Computed values

a-InGaZnO (In:Ga:Zn = 1:3:6), Ga atom (bonded to 4 O; 3.96 Å from the defect) at an O vacancy holding one H (charge +1; as H on metal; the missing O was bonded to 4 Zn; nearest metals Zn at 2.0 Å, Zn at 2.0 Å, Zn at 2.9 Å, Zn at 2.9 Å and Zn at 3.3 Å) by r2SCAN (remark: such values missed their lab check; a learned potential made the glass; the sign means little, as η is near 1) → ⁷¹Ga quadrupolar coupling constant C_Q 9.9 MHz, electric-field-gradient (EFG) asymmetry η 0.90
decomposition of *CH3OH to *CH3 and *OH on CH2CHCH2-modified Ru(0001) (CH2CHCH2 coverage 2.9 nm⁻²), 1.02 nm² cell by harmonic transition-state theory on RPBE//rev-vdW-DF2 (remark: the program warned about an electronic state; a lower path, on which other bonds change too, may exist) → log₁₀ of the forward rate constant kf (s⁻¹) at 200 °C -7.7, log₁₀ of the forward rate constant kf (s⁻¹) at 300 °C -4.2, log₁₀ of the forward rate constant kf (s⁻¹) at 400 °C -1.8, 300 °C reverse rate constant per site at unit coverages, log10(k/s⁻¹) -4.7, common logarithm of the reaction probability per surface collision from the gas phase at 300 °C, layer blocking not included -19.6
seventh transition state in the aqueous cleavage of the Si-N bond of Si(NH2)2(OH)-NHSiH3 (a cluster model of silicon nitride) by HF, 2 further explicit waters, etchant at 1 mol/L, associative path; at this point: Si-N breaks by ωB97M-V/SMD//B3LYP-D4 → Si(central)–N(leaving) Wiberg index 0.16, IAO net charge q(Si) of the central atom 1.83 e, leaving N atom charge (IAO) -0.98 e
(100) surface of β-ZrF4, ligand transfer F* + SiFCl3 → Cl* + SiF2Cl2, which hands Cl to a top Zr atom (originally bonded to 6 F), 1.54 nm² cell by transition-state theory on ωB97M-V//r2SCAN+rVV10 (remark: r2SCAN+rVV10 missed its lab check on barriers) → log10 r (r in s⁻¹ per free site) from the gas phase at 1 Torr, 150 °C -3.5, log10 r (r in s⁻¹ per free site) from the gas phase at 1 Torr, 250 °C -2.9, log10 r (r in s⁻¹ per free site) from the gas phase at 1 Torr, 350 °C -2.4, log10 of the rate coefficient in s⁻¹ for crossing the activation barrier from the adsorbed state, 150 °C 0.5, log10 of the rate coefficient in s⁻¹ for crossing the activation barrier from the adsorbed state, 250 °C 2.7, log10 of the rate coefficient in s⁻¹ for crossing the activation barrier from the adsorbed state, 350 °C 4.1
the aqueous cleavage of the Si-Ge bond of Si(GeH3)3-GeH3 (a cluster model of SiGe) by NH2O⁻, 3 further explicit waters, etchant at 1 mol/L, associative path by ωB97M-V/C-PCM//B3LYP-D4 (remark: this method missed its lab check; the change with temperature is unreliable; ωB97M-V's barriers for Ge and SiGe are far above those from measured etch rates) → per-bond log10 TST rate (rate in s⁻¹) for 1 M etchant at T = 80 °C 2.5
ordered Ga0.25Al0.75P [P-43m], substitutional niobium impurity at the gallium site, an ordered alloy by DD-RSH-CAM → ZPL energy for electron capture by the +1 charge state 1.51 eV, reorganisation energy λ for electron capture by a centre of charge +1 0.16 eV, average phonon energy ⟨ħω⟩ for electron trapping at a defect of charge +1 46 meV, lower bound on the Huang–Rhys factor S for electron capture in charge state +1 3.5, classical nonradiative multiphonon (NMP) barrier for electron capture in charge state +1 2.81 eV, free-to-bound emission peak (radiative electron capture, initial q = +1) 1.35 eV
monoclinic HfO2 [P21/c], Sn on Hf's site next to Sr on Hf's site, charge -2, atom: Sn with 6 O at 1.95 to 2.15 Å, part of the defect by r2SCAN ΔSCF (remark: such values missed their lab check, which had only other elements) → Sn 3d core-level shift with respect to Sn_Hf in the 0 charge state -0.53 eV, initial-state Sn 3d binding-energy shift with respect to the Sn_Hf defect with charge 0 -0.57 eV, core-hole screening contribution to the Sn 3d binding-energy shift with respect to substitutional Sn_Hf with charge 0 0.04 eV
amorphous In-Ga-Zn oxide (In:Ga:Zn = 5:1:6), O atom (bonded to 2 In and 2 Zn; 2.85 Å from the defect) at interstitial H (charge +1; as a hydroxyl; nearest metals Zn at 2.4 Å, Zn at 2.4 Å, In at 2.6 Å, Ga at 2.7 Å and In at 2.9 Å) by r2SCAN (remark: such values missed their lab check; a learned potential made the glass) → nuclear quadrupole coupling constant C_Q of ¹⁷O 2.26 MHz, electric-field-gradient (EFG) asymmetry η 0.54
Nb4N3 [I4/mmm], Bi migration by the vacancy mechanism, on Nb's site, paired with a vacancy of Nb, rich limits set by the pure elements or spontaneous vacancies, ignoring other compounds by optB86b-vdW on r2SCAN geometries (remark: the same calculation in r2SCAN missed its lab check; diffusion in real samples may be far faster) → activation energy of diffusion with equilibrium vacancies, Nb-rich 5.04 eV, activation energy of diffusion with equilibrium vacancies, N-rich 3.03 eV
regular Si-N bond near the interface of Si3N4 on the polar faces of Al0.25Ga0.75N, 1.1 Å into the amorphous Si3N4 from interface 2, the N face, (000-1), of Al0.25Ga0.75N against Si3N4, total charge 0, reaction: Si-N + H2O → Si-OH + H-N by HISS (remark: one path at one site in one model; the bonds that change differ from those named; an end point may not be fully relaxed; may include a change elsewhere in the stack; not checked against measurements) → energy change from the isolated neutral site and gaseous H2O to the initial state -0.04 eV
amorphous Si46N32C26H28 (SiCN:H, [H] = 21 at.%), reaction Si-H + HBr → Si-Br + H2 of one molecule with one Si-H bond, at one 1.49 Å bond picked for a low transition state, with the attacked Si bonded to H at 1.49, N at 1.81, C at 1.94 and C at 2.13 Å, and the leaving H to 1 Si, with the molecule beside it, before it reacts by r2SCAN+rVV10 (remark: the glass is a bond-switching model) → Bader charge on the attacked Si atom 2.62 e, q_Bader(leaving H) -0.67 e, Bader charge of the bromine from the molecule -0.25 e, AIM charge on the hydrogen atom being transferred 0.22 e
amorphous oxide of In and Ga in the atomic ratio 1:2, Ga atom (bonded to 5 O at 1.84 to 2.07 Å), defect-free, quenched sample 4 by r2SCAN (remark: such values missed their lab check; a learned potential made the glass) → ⁷¹Ga quadrupolar coupling constant C_Q -19.4 MHz, electric-field-gradient (EFG) asymmetry η 0.47
Si2N2O, recoiling N atom, sinoite structure, axes c < b < a, bonded to 3 Si, 200-atom cell at 0 K, kicked along [0.24 -0.08 -1], 35° from pointing at a bonded neighbour, on a line that passes 1.0 Å from the Si atom 1.4 Å ahead, one trajectory after a recoil of 20.6 eV by r2SCAN molecular dynamics → minimum O–Si pair separation r_min attained in the simulation box 1.48 Å, Si–Si distance of closest approach in the simulation cell 2.39 Å
a shorted capacitor of polar (Pca21) Hf0.5Zr0.5O2 (111) between Ru(0001) electrodes, 6 cation planes thick, ordered alloy, hcp Ru strained to fit the film, abrupt single-domain model, polarization counted from cubic fluorite, with Mo in place of all the outermost cations and 1 O added for each outermost cation at its top interface, polarized away from the top interface, at the interface that the polarization points toward by r2SCAN+rVV10 (remark: not checked against measurements) → areal density of O(film)–Ru(electrode) contacts 6.6 per nm², minimum distance between O in the film and Ru in the electrode 2.05 Å, ⟨d⟩ of O(film)–Ru(electrode) contacts 2.09 Å, areal density of Zr(film)–Ru(electrode) contacts 17.7 per nm², minimum distance between Zr in the film and Ru in the electrode 2.98 Å, ⟨d⟩ of Zr(film)–Ru(electrode) contacts 3.43 Å
rutile TiO2 [P42/mnm], substitutional manganese impurity at the titanium site, net spin 4 μB at charge -1 and 5 μB at charge -2 by HSE06 (remark: depends on the cell's size) → (-/2-) thermodynamic transition level above the valence band edge 2.38 eV, (-/2-) thermodynamic transition level below the conduction band edge 1.04 eV
zinc-blende ZnS [F-43m], Ag on Zn's site next to Na on Zn's site, in its lowest form at each charge by HSE06 (remark: not checked against measurements) → Ω_rel at q = 0 22.2 Å^3, min. slope of formation energy vs. (001) biaxial tensile strain across orientational variants of the defect, charge 0 -127 meV/%, upper bound over defect orientations of the formation energy change per unit tensile biaxial strain in the (001) plane, defect charge 0 -4 meV/%, strain sensitivity of the defect formation energy under [110] uniaxial tensile stress, signed minimum over orientations (q = 0) -78 meV/%, strain sensitivity of the defect formation energy under [110] uniaxial tensile stress, signed maximum over orientations (q = 0) 41 meV/%
H_i defect in amorphous In-Zn oxide, cation ratio In:Zn = 2:1, 168-atom sample no. 4 by HSE06 (relaxed in HSE06) + transition-state theory with r2SCAN prefactors (remark: a learned potential made the glass; the activation energy is too high, to judge by measurements) → log10(D [cm²/s]) (q = +1, T = 100 °C) -17.4, log10(D [cm²/s]) (q = +1, T = 200 °C) -14.2, log10(D [cm²/s]) (q = +1, T = 300 °C) -12.0, log10(D [cm²/s]) (q = +1, T = 400 °C) -10.6
InGaZnO4 (R3m) with Sr on 11.1% of the Zn sites (1.4×10²¹ cm⁻³), crystal with Ga and Zn in separate layers, periodic array of neutral dopants, at the undoped r2SCAN lattice, no spin-orbit coupling by LAK on r2SCAN geometries (remark: not checked against measurements) → doped-to-undoped conduction band velocity ratio at the filling level for one electron per dopant, corrected for supercell band folding 0.99, spectral weight of the unfolded conduction band at the level corresponding to one electron per dopant 95 %, Sr character of the conduction band at the Fermi level corresponding to one electron per dopant 0.4 %, projected weight of the undoped conduction band on the atom to be replaced, at the level one electron per dopant would reach 0.9 %
ordered Sc0.125Al0.875N [Cm], substitutional palladium impurity at the aluminum site, an ordered alloy, on the 2a site with 4 N neighbours at a mean 1.91 Å by DD-RSH-CAM → Pd–N nearest-neighbour bond length for charge +2 1.92 Å, displacement of Pd from the lattice site in charge state +2 0.30 Å, Pd–N nearest-neighbour bond length for charge +1 2.03 Å, displacement of Pd from the lattice site in charge state +1 0.27 Å, Pd–N nearest-neighbour bond length for charge 0 2.07 Å, displacement of Pd from the lattice site in charge state 0 0.05 Å
the gas-phase ligand exchange Ni(CH2CHCH2)Cp + SiH2I2 → NiCpI + SiH2ICH2CHCH2 by transition-state theory with Eckart tunneling on ωB97M-V//ωB97X-D3(BJ) (remark: not checked against measurements; needs a change of spin, so may be far slower; another path, which needs no crossing of spins, may set the rate) → log10 k (k in cm³ molecule⁻¹ s⁻¹, 100 °C, triplet path, high-pressure limit) -25.9, log10 k (k in cm³ molecule⁻¹ s⁻¹, 200 °C, triplet path, high-pressure limit) -23.5, log10 k (k in cm³ molecule⁻¹ s⁻¹, 300 °C, triplet path, high-pressure limit) -21.9, log10 k (k in cm³ molecule⁻¹ s⁻¹, 400 °C, triplet path, high-pressure limit) -20.8
amorphous In-Ga-Zn oxide (In:Ga:Zn = 2:3:1), In atom (neighbours O at 2.16, 2.17, 2.18, 2.20, 2.22 and 2.28 Å; nearest metal Ga at 3.24 Å; 5.4 Å from the defect) at an O vacancy holding one H (charge 0; as H on metal; the missing O was bonded to 2 In and 2 Ga; nearest metals Ga at 2.0 Å, Ga at 2.0 Å, In at 2.5 Å, In at 2.5 Å and In at 3.5 Å) by LAK on r2SCAN geometries (remark: a learned potential made the glass; this form is never the stable one in HSE06) → spin-up minus spin-down s-electron count in the atomic PAW sphere 0.003 electrons, on-site p spin magnetisation within the PAW radius 0.003 electrons, atomic d spin population ρd within the PAW radius 0.001 electrons
α-Al2O3 [R-3c], substitutional vanadium impurity at the aluminum site, neutral, 2 unpaired electrons, 1e20 defects/cm³ by PBEsol (partly with r2SCAN force constants) + T-matrix and Boltzmann transport (remark: the same calculation in r2SCAN missed its lab check; leaves out scattering by the defect's spin or reorientation; sensitive to a small gap between the defect's levels) → average inverse relaxation time for phonon-defect scattering at 2 THz (force-constant change ΔK only) 0.14 ns⁻¹, average inverse relaxation time for phonon-defect scattering at 3 THz (force-constant change ΔK only) 0.71 ns⁻¹, average inverse relaxation time for phonon-defect scattering at 4 THz (force-constant change ΔK only) 2.4 ns⁻¹, average inverse relaxation time for phonon-defect scattering at 6 THz (force-constant change ΔK only) 16 ns⁻¹, average inverse relaxation time for phonon-defect scattering at 8 THz (force-constant change ΔK only) 27 ns⁻¹, average inverse relaxation time for phonon-defect scattering at 12 THz (force-constant change ΔK only) 54 ns⁻¹
substitutional Ni on the P site in freestanding single-layer black phosphorus by HSE06 (remark: such values missed their lab check) → (0/-) thermodynamic transition level above the valence band edge 0.92 eV, (0/-) thermodynamic transition level below the conduction band edge 0.68 eV, (0/-1) charge transition level relative to the vacuum level -4.54 eV
a-InGaZnO (In:Ga:Zn = 3:2:1), O atom (bonded to 2 In and 1 Zn; to 3 In and 1 Zn without the defect; 3.74 Å from the defect) at an O vacancy (charge 0; the missing O was bonded to 1 In, 1 Ga and 1 Zn; nearest metals In at 1.8 Å, Ga at 2.5 Å, Zn at 2.6 Å, Zn at 2.7 Å and In at 3.3 Å) by r2SCAN (remark: not checked against measurements; a learned potential made the glass; it may ionize in a larger cell; with the core hole its sign may differ) → O 1s binding energy shift without final-state effects, relative to the O average in the defect-free film -0.53 eV, initial-state ΔBE(O 1s) vs. the same atom without the defect -0.35 eV
amorphous HfO2 on amorphous InGaZnO4, O atom (bonded to 4 Hf at 2.11 to 2.36 Å; 2.7 Å from the defect's centre; 3.4 Å into the amorphous HfO2 from the interface) at an O vacancy (charge +2; 1.9 Å into the amorphous HfO2 from the interface) in a stack by HSE06 (remark: one small model of the interface; includes a wider rearrangement of the stack; atoms move off their sites; the defect has rebonded away from its first site) → O IAO charge (ground state) -0.80 e
monolayer CuYP2S6 with a CuInP2S6-type structure, in a form with the mobile ion in the middle plane, moved towards the phosphorus, on the polar form's lattice by PBEsol (remark: not checked against measurements) → total energy minus that of the polar form 109.09 meV per 10-atom cell
C-type Y2O3, nitrogen-silicon pair (N(O)–Si(Y)), charge +3, spin 1/2, on the Y site with 6 O at a mean 2.28 Å, about C1 symmetry, nucleus: O with 1 Si at 1.66 Å and 3 Y at 2.35 to 2.59 Å, 2.61 Å from the atom with the most spin by DD-PBE0 on HSE06 geometries → ¹⁷O Fermi contact term -4.56 MHz, uniaxial hyperfine constant b of the oxygen-17 nucleus (A∥ = a + 2b) -3.20 MHz, e²qQ/h for ¹⁷O -3.13 MHz, net spin within the atom's Voronoi cell 0.017 electrons
HO2⁻-mediated oxidation of the Si-C linkage of Si(OSiH3)2(OH)-CH3 (cluster model of low-k OSG) in water, 3 further explicit waters, etchant at 1 mol/L, multistep oxidation by PBE0-D3(BJ)/SMD//B3LYP-D4 (remark: this method missed its lab check; the change with temperature is unreliable) → per-bond log10 TST rate (rate in s⁻¹) for 1 M etchant at T = 80 °C -4.8
gas-phase dissociation VCl3(OtBu)⁺ → VCl2(OtBu)⁺ + Cl by ωB97M-V//ωB97X-D3(BJ) (remark: not checked against measurements) → ΔE_diss(0 K) 2.87 eV
clean Mo(110) surface, band of the in-plane vibration of H bonded to three Mo (mixed with the up-and-down vibration of H bonded to three Mo; the higher in wavenumber of 2 such; one mode per cell) at the reacting site after the step NMe2* → MeN=CH2* + H* (earlier: NMe2 is adsorbed alone), 1.1 nm² cell by r2SCAN+rVV10 (remark: not checked against measurements; the product may have lower forms) → infrared intensity per cell for polarization perpendicular to the surface 0.2 km/mol
amorphous Na2Si2O5, one N2 molecule by rev-vdW-DF2 on r2SCAN+rVV10 geometries (remark: not checked against measurements; a learned potential made the glass; in some cells a lower path may be missing, or what the saddle joins is unconfirmed, or the barrier is only a lower bound for its path, or one of the path's saddles is unconfirmed, so the barrier may be too low) → 5-cell median of the bottleneck energy on the easiest permeation path through the glass, relative to the permeant in vacuum 1.53 eV, energy barrier for diffusion along the easiest path through the glass (highest point minus lowest-energy site, median of 5 supercells) 1.51 eV
diamond-cubic Ge [Fd-3m], Bi on Ge's site next to N on Ge's site, in its lowest form at each charge by DD-r2SCAN → minimum principal component of the elastic dipole tensor for q = 0 (positive = expansive) -9.4 eV, intermediate eigenvalue of the elastic dipole tensor in charge state 0 (positive for lattice expansion) -9.4 eV, elastic dipole tensor, max. principal value (q = 0, > 0 for expansion) 8.9 eV